amorphous GaZnO_x (Ga/Zn = 5/1), Ga atom (bonded to 5 O; 3.53 Å from the defect) at an O vacancy (charge 0; the missing O was bonded to 3 Ga; nearest metals Ga at 1.5 Å, Ga at 1.9 Å, Ga at 2.5 Å, Ga at 3.1 Å and Ga at 3.5 Å)
functional: HSE06 on r2SCAN geometries
remark: such values missed their lab check; a learned potential made the glass; the sign means little, as η is near 1
⁷¹Ga quadrupolar coupling constant C_Q: 9.4 MHz

gaseous V(SH)4, name: tetrakis(sulfanyl)vanadium
functional: binary-encounter-Bethe (BEB) theory on Hartree-Fock orbitals with an ωB97M-V threshold
remark: not checked against measurements; its ionization threshold is unsure; Hartree-Fock's electronic state may differ from DFT's
maximum total ionisation cross section by electron impact: 18.5 Å²
position of the maximum in the electron ionisation cross-section: 66 eV

clean Cu(111), ordered monolayer of the alcohol C18H38O (R-OH → RO* + ½ H2, R = octadecyl)
functional: BEEF-vdW on rev-vdW-DF2 geometries
remark: not checked against measurements; a small difference, which magnifies errors
incremental reaction energy per added molecule (3.64 → 4.55 nm⁻², negative if exothermic): -0.2 eV
incremental reaction energy per added molecule (4.55 → 5.21 nm⁻², negative if exothermic): 1.5 eV

hydroxylated anatase-phase TiO<sub>2</sub> (001), terminal OH site density 4.7 per nm², reaction O-Ti(OiPr)3* + O3 → O-Ti(OiPr)2(OCMe2-OOOH)* (oxidant's insertion; following O-H* + Ti(OiPr)4 → O-Ti(OiPr)3* + iPrOH; the grafted Ti is bonded to one O and one OH of the surface), 1.28 nm² cell
functional: RPBE//r2SCAN+rVV10
remark: not checked against measurements
binding energy before reaction (negative if bound): 0.38 eV
energy of the product relative to the separated reactants: -1.67 eV

GaN (wurtzite), Sc content 25% of cation sites, (0001) film at -3% biaxial strain, one quasi-random Ga36Sc12N48 cell
functional: r2SCAN+rVV10
remark: not checked against measurements
longitudinal acoustic velocity along c (open circuit): 7.90 km s⁻¹

isolated neutral Xe–Ir diatomic system, lowest electronic state found, relative to the separate atoms
functional: scalar-relativistic Hartree-Fock
remark: not checked against measurements; lacks spin-orbit coupling, which matters here
pair interaction energy at an interatomic distance of 2 Å: 6.082 eV
pair interaction energy at an interatomic distance of 2.2 Å: 3.328 eV
pair interaction energy at an interatomic distance of 2.4 Å: 1.828 eV
pair interaction energy at an interatomic distance of 2.6 Å: 1.075 eV
pair interaction energy at an interatomic distance of 2.8 Å: 0.721 eV

IrZr (space group Cmcm, #63), r2SCAN structure, axes a < c < b
functional: LAK + Boltzmann transport with a constant mean free path
remark: not checked against measurements
orbital MR (B ⊥ I, Bλ = 100 T nm, three-axis average): 1.5 %
orbital MR (B ⊥ I, Bλ = 1000 T nm, three-axis average): 47 %
orbital LMR at B × MFP = 100 T nm (mean of three axes): 0.47 %
orbital LMR at B × MFP = 1000 T nm (mean of three axes): 7.3 %

Co impurity at the hcp Ru (11-21)[1-100] symmetric tilt GB, substituting for Ru, 2.39 solute atoms per nm²
functional: PBEsol + Landauer transport
remark: the same calculation in r2SCAN missed its lab check on pure metals' clean boundaries; what a magnetic solute adds depends strongly on the functional; the functionals differ on the solute's moment; may not be converged
spin-up areal resistance: 0.894 fΩ m²
spin-down RA product: 0.825 fΩ m²

fragmentation of gas-phase ScCl<sub>3</sub>(OH<sub>2</sub>)⁺ to H<sub>2</sub>O⁺ and neutral ScCl<sub>3</sub>
functional: ωB97M-V//ωB97X-D3(BJ)
remark: not checked against measurements
ΔE of dissociation at 0 K: 3.51 eV

amorphous indium gallium zinc oxide with an atomic ratio of In:Ga:Zn = 1:3:2, Ga atom (bonded to 4 O; 2.82 Å from the defect) at interstitial H (charge -1; as a hydroxyl; nearest metals Zn at 2.5 Å, In at 2.7 Å, Ga at 2.8 Å, In at 2.8 Å and In at 3.0 Å)
functional: r2SCAN
remark: such values missed their lab check; a learned potential made the glass; metals trap two of the electrons, and in HSE06 such forms are almost never as stable as charge +1; includes a lasting rearrangement of the glass; the sign means little, as η is near 1
⁷¹Ga quadrupolar coupling constant C_Q: -13.6 MHz
EFG asymmetry parameter η: 0.92

bare, unpassivated (001) surface of the C54 polymorph of TiSi<sub>2</sub>, surface Ti atom (bonded to 8 Si, and to N of the adsorbate; level with the adsorbate-free surface's top heavy atom) beside intact adsorbed NH3, coverage 0.64 per nm²
functional: r2SCAN ΔSCF on r2SCAN+rVV10 geometries
remark: its lab check passed, but had no case like this; the thin slab distorts; the surface is metastable, as it has a lower form
titanium 2p3/2 core-electron binding energy shift (ΔCEBE) from the same level in the substrate: 0.66 eV
Ti 2p3/2 CLS in the initial-state approximation, relative to the substrate peak: 0.99 eV
screening component of the substrate-referenced titanium 2p3/2 binding-energy shift: -0.33 eV

the reaction CH3F* → CH3* + F* on Si-terminated CoSi2(111)
functional: RPBE//rev-vdW-DF2
remark: only an estimate, as no saddle converged
activation barrier relative to the adsorbed reactant: 0.54 eV
E<sub>TS</sub> relative to the gas-phase reactant: 0.62 eV

Sn-substituted Pca2₁ ZrO<sub>2</sub>, 25% of cation sites, stress-free, one quasi-random Zr24Sn8O64 cell, uniform polarization reversal with oxygen crossing the cation planes, through Pbcm
functional: LDA
remark: not checked against measurements
polarisation switching barrier: 132.4 meV per formula unit
energy difference between the reversed and initial states at fixed dopant positions: 1.4 meV per formula unit
half the switched polarization along c: 73.4 μC/cm²

intralayer interstitial Co in free-standing monolayer SnS<sub>2</sub> (1T phase)
functional: r2SCAN+rVV10 + SOC
remark: the same atoms are lower as another defect; a charge between them is left out, and may be lower; such values missed their lab check
(+2/0) thermodynamic transition level above the valence band edge: 0.61 eV
(+2/0) thermodynamic transition level below the conduction band edge: 1.35 eV
vacuum-referenced (+2/0) charge transition level: -6.50 eV

H-terminated Si<sub>0.5</sub>Ge<sub>0.5</sub>(100)-(2×1) (one H per dimer atom), C atom (in C12H15Ru; bonded to H and 2 C; one of 3 alike) of reacted (benzene)(1,3-cyclohexadiene)ruthenium (turned into C12H15Ru (with H from the slab, on Si)), coverage 0.82 per nm²
functional: r2SCAN ΔSCF on r2SCAN+rVV10 geometries
remark: its lab check passed, but had no case like this; one random arrangement of the alloy; other products may be lower; less sure, as electrons probably drifted into a level that the hole pulls down
C 1s BE (vs. E<sub>vac</sub> of the adsorbate-free surface, one-point calibration to experiment): 289.47 eV

MoSi<sub>2</sub> (molybdenum disilicide) (space group I4/mmm, #139), Ge substitutional on Mo (Ge<sub>Mo</sub>)
functional: r2SCAN
Bader charge on Ge: -0.05 e
magnetic moment on the Ge atom: 0.0 μ_B
Ω<sub>rel</sub>: 6.8 Å3
nearest Ge–Si separation: 2.69 Å
nearest Ge–Mo separation: 3.14 Å

AlPt (space group P2<sub>1</sub>3, #198), freestanding 1.2-nm-diameter nanowire oriented along the [100] direction, 38 atoms per repeat, as Al19Pt19
functional: r2SCAN
remark: not checked against measurements
excess energy with respect to bulk at 0 K: 0.567 eV per atom
effective surface energy γ<sub>eff</sub> at 0 K (excess energy per nominal area): 1.88 J/m²

AlN (wurtzite), Y content 8.33% of cation sites, stress-free, one quasi-random Al44Y4N48 cell
functional: PBEsol
remark: the same calculation in r2SCAN+rVV10 missed its lab check
squared thickness-mode coupling factor k_t²: 10.0 %

Σ83 (992)[1-10] symmetric tilt grain boundary in bcc Ta
functional: LAK + Landauer transport
remark: the same calculation in r2SCAN missed its lab check; may depend on the cell's size
RA product: 0.673 fΩ m²
R̄: 52.3 %
conductance per area from the Landauer formula: 0.7767 ×10¹⁵ S/m²

bare amorphous InGaZnO4, 1.16 nm² cell
functional: r2SCAN+rVV10
remark: one patch of a glass that a learned potential made
E<sub>VBM</sub> − E<sub>vac</sub> of the slab: -7.22 eV
conduction band minimum of the slab relative to vacuum: -5.30 eV

the gas-phase reaction Ca(acac)2 + H2O → Ca(OH)(acac) + Hacac, acac: acetylacetonato
functional: ωB97M(2)//PBE0-D3(BJ)
remark: not checked against measurements
298 K reaction enthalpy: 128.2 kJ/mol

metal-ferroelectric-metal stack of (001)-oriented P4mm PbTiO<sub>3</sub> and Pt(001) electrodes at zero bias, 17 cation planes thick, ending in PbO, fcc Pt strained to fit the film, abrupt single-domain model, planes counted from the interface that the polarization points away from
functional: r2SCAN+rVV10
remark: not checked against measurements
average cation charge from Bader analysis in cation layer 7: 1.43 e
average cation charge from Bader analysis in cation layer 8: 2.29 e
average cation charge from Bader analysis in cation layer 9: 1.43 e
average cation charge from Bader analysis in cation layer 10: 2.29 e
average cation charge from Bader analysis in cation layer 11: 1.43 e
average cation charge from Bader analysis in cation layer 12: 2.29 e

monoclinic ZrO2 (space group P21/c), Hg on Zr's site, net spin 0 μB at charge 0 and 1 μB at charge -1, in a metastable form at charge 0
functional: r2SCAN
remark: a lower electronic state was found; one charge is never the lowest (negative U); the host also self-traps holes; such energies were too low in their lab check
optical ionization energy (vertical) for hole detrapping from charge 0: 1.30 eV

the aqueous cleavage of the Si-H bond of Si(OSiH3)2(SiH3)-H (a cluster model of silicon's native oxide) by F⁻, 3 further explicit waters, etchant at 1 mol/L, associative path
functional: r2SCAN-D4/SMD//B3LYP-D4
remark: this method missed its lab check
Gibbs energy of activation at 25 °C taken as the largest increase from the reactants or any preceding minimum: 52.4 kJ/mol
log10 of the pseudo-first-order Eyring rate constant per bond in s⁻¹ at 25 °C and 1 mol/L etchant: 3.6

amorphous GaZnO_x (Ga/Zn = 1/2), O atom (bonded to 1 Ga and 3 Zn; to 1 Ga and 2 Zn without the defect; 3.36 Å from the defect) at interstitial H (charge -1; as a hydroxyl; nearest metals Ga at 2.3 Å, Zn at 2.3 Å, Zn at 2.4 Å, Zn at 2.6 Å and Zn at 2.7 Å)
functional: r2SCAN
remark: such values missed their lab check; a learned potential made the glass; metals trap two of the electrons, and in HSE06 such forms are almost never as stable as charge +1; includes a lasting rearrangement of the glass
electric quadrupole coupling constant C_Q of the O-17 nucleus: -4.71 MHz
EFG asymmetry parameter η: 0.30

surface reaction TiI(ads) → Ti(ads) + I(ads) on Al-terminated Al<sub>3</sub>Ti(110)
functional: optB88-vdW//rev-vdW-DF2
remark: the same calculation in rev-vdW-DF2 missed its lab check
activation barrier relative to the adsorbed reactant: 0.83 eV

gas-phase dissociation InMe2(NC4H8)⁺ → InMe(NC4H8)⁺ + CH3, ligand: pyrrolidino
functional: ωB97M-V//ωB97X-D3(BJ)
remark: not checked against measurements
ΔE of dissociation at 0 K: 2.07 eV

planar-constrained hexagonal h-GaN with 16.7% of the cations replaced by Yb, stress-free, one quasi-random Ga40Yb8N48 cell
functional: r2SCAN+rVV10
ECN of Ga: 3.6
mean bond length of gallium atoms: 1.965 Å
ECN of Yb: 4.7
mean bond length of ytterbium atoms: 2.206 Å
ECN of N: 3.6
mean bond length of nitrogen atoms: 1.992 Å

gaseous TiCl(OH)2⁺, singlet, cation of: chlorodihydroxotitanium
functional: ωB97X-D3(BJ)
Ti–Cl distance: 2.127 Å
centre-to-ligand Ti–O distance: 1.710 Å
chlorine–titanium–oxygen angle: 114 deg
oxygen–titanium–oxygen angle: 116 deg

NiAl (space group Pm-3m), Ti-C pair (Ti on Al's site and C off-centre on a vacant Ni site), CsCl type structure, 108-site supercell
functional: RPBE on rescaled r2SCAN geometries
remark: not checked against measurements; the lone C has another site of nearly the same energy; may include binding to the vacancy beside C; only an order of magnitude, with no vibrational entropy
log10 of the equilibrium association constant K = [XY]/([X][Y]) in dilute solution at 100 °C (pair and free-solute concentrations per host atom): 12.1
log10 of the equilibrium association constant K = [XY]/([X][Y]) in dilute solution at 400 °C (pair and free-solute concentrations per host atom): 7.1

thermal atomic layer deposition of CoSi on the Co/Si-terminated (100) surface of CoSi by sequential exposure to Co(acac)3 and SiH<sub>3</sub>Cl, doses: 10 Pa for 2 s then 100 Pa for 10 s, with 5 s purges, acac: acetylacetonate
functional: a mean-field microkinetic model on RPBE//rev-vdW-DF2 (worse than guessing on published processes)
remark: this model missed its lab check; the model has no sink for the precursor's carbon, so any that stays limits growth; no growth of CoSi; that may be false, as this functional puts deposition too far uphill
net Co growth per cycle at 100 °C: 0.00 atoms/nm²
net Si growth per cycle at 100 °C: 0.00 atoms/nm²
net Co growth per cycle at 200 °C: 0.00 atoms/nm²
net Si growth per cycle at 200 °C: 0.00 atoms/nm²
net Co growth per cycle at 300 °C: 0.00 atoms/nm²
net Si growth per cycle at 300 °C: 0.00 atoms/nm²

amorphous InZnO_x (In/Zn = 1/2), O atom (bonded to 2 In and 2 Zn at 1.99 to 2.24 Å), defect-free, quenched sample 1
functional: r2SCAN with semicore states
remark: such values missed their lab check; a learned potential made the glass
electric quadrupole coupling constant C_Q of the O-17 nucleus: -2.81 MHz